Computed values

According to DFT-HSE06, the (11-20) surface of Al2PAs in R3m (3.9 Å film) has a calculated band gap E_g of 2.8 eV.
At the DFT-PBE level, a (0001) slab of ScCd3 (around 7 angstroms thick, outermost cadmium swapped out for mercury) (remark: doubtful) shows a DOS near E_F (about ±0.2 eV) of 0.562 states/eV per atom.